Computed values

With r²SCAN+rVV10, we obtain for TlCe₂Se₆ (Immm) a states at the Fermi level of 0.57 per eV per atom. With r²SCAN+U, we obtain for LiGdUF8 (I-4) a distance to the next valence band of its spin of 0.08 eV and a distance to the valence top of the other spin of 2.97 eV. With DFT (r2SCAN), we obtain for Mg₂Ni₂RuZn₅ (P4/mbm) a mean Bader charge (Mg) of 1.59 e, a mean Bader charge (Ni) of -0.90 e, a mean Bader charge (Ru) of -0.62 e and a mean Bader charge (Zn) of -0.15 e. Calculations on K₂Mg(SeO₃)₂ (R-3m) with DFT (r2SCAN) yield a mean Bader charge (K) of 0.87 e, a mean Bader charge (Mg) of 1.77 e, a mean Bader charge (Se) of 1.99 e and a mean Bader charge (O) of -1.25 e. Calculations on C₇H₁₃InO₂ (P-1) with r²SCAN+rVV10 yield a distance to the next valence band of 0.15 eV. Calculations on RbCuMnBr₆ (C2) with r²SCAN+U+rVV10 yield a net magnetic moment of 0.56 μB/atom. Experimentally, MgO (Fm-3m) has a transverse speed of sound of 6.05 km/s (298 K) and a Debye temperature of 946 K (calorimetric, low-temperature limit). Experimentally, MgO (rock salt, Fm-3m) has a longitudinal speed of sound of 9.696 km/s (293 K, Hill average of single-crystal constants, resonance). With DFT (r2SCAN), we obtain for magnesium oxide (P6₃mc) a bulk over shear modulus of 2.41, a longitudinal sound speed of 8.32 km/s, a transverse sound speed of 4.30 km/s, a mean sound speed of 4.82 km/s, a Debye temperature of 629 K and a minimum lattice thermal conductivity of 1.8 W/(m K). With DFT (r2SCAN), we obtain for La3Au2In3 (P-62m) a mean Bader charge (La) of 1.46 e, a mean Bader charge (Au) of -1.39 e and a mean Bader charge (In) of -0.53 e. With DFT (r2SCAN), we obtain for CaLuCuSeS₂ (Cmcm) a band centre from the valence band top (filled shells, Se 4p) of -3.17 eV, an electrons per atom (filled shells, S 3p) of 5.0 and a band centre from the valence band top (filled shells, S 3p) of -3.14 eV. With r²SCAN+rVV10 shifted to the HSE06 gap, we obtain for Ba₂BiAt (R-3m) a computed onset above band gap of 0.11 eV, an onset of direct absorption at 10 per μm of 1.93 eV, a direct absorption at 589 nm of 13 per μm and an efficiency of an ideal solar cell 0.5 μm thick by direct absorption of 28.3 %. Calculations on Pd3Pt5 (P4/mmm) with DFT (r2SCAN) yield a Curie temperature of 181 K, a mean field temperature of 229 K, a Curie Weiss temperature of 228 K and a magnon bandwidth of 601 meV. With DFT (r2SCAN), we obtain for YGeSe (I4/mmm) a states at the Fermi level of 0.33 per eV per atom.